DFT results

We ran GGA-PBEsol on MgLi2SiS4 (space group C2) and found that its onset of strong absorption (10 per μm) is 4.134 eV, its reflectance at 589 nm is 15.73 %, its refractive index at 589 nm is 2.314, its extinction coefficient at 589 nm is 0.000, its refractive index at 193 nm is 2.418 and its extinction coefficient at 193 nm is 1.456.
We ran GGA-PBEsol on SnMg2F6 (space group P-62m) (-0.5% uniaxial strain along [0001]) and found that its lowest optical phonon at the zone centre (negative if imaginary) is 42.10 cm⁻¹, its mean electronic relative permittivity is 2.590, its long-wavelength refractive index (mean over directions) is 1.609 and its birefringence (extraordinary less ordinary index) is 0.021.
We ran GW (G0W0 from PBE) on rhombohedral barium titanium oxide and found that its calculated smallest direct gap is 4.496 eV. Experimentally, BaTiO3 (tetragonal, P4mm) has a smallest direct gap of 3.13 eV (single crystal, 298 K, from k^2 extrapolation, optical absorption edge).
When AgScSe2 (space group P3m1) is calculated with r²SCAN, the hole mass (harmonic mean over directions) is 0.359 m_e, the shear modulus (Hill average) is 17.38 GPa, the Young's modulus (Hill average) is 47.78 GPa, the elastic constant C11 is 94.42 GPa and the elastic constant C12 is 41.38 GPa.